## monoclinic HfO2 (P21/c, no. 14), carbon-lithium pair (C_O–Li_i)
PBE0 results
remark: the host may rearrange around C_O–Li_i(+7); C_O–Li_i(+7) may not be converged; the host may rearrange around C_O(+6); C_O(+6) may not be converged
pairing energy ((C_O-Li_i)^••••••• formed from C_O^•••••• + Li_i^•, energy cost of separating the pair): -0.90 eV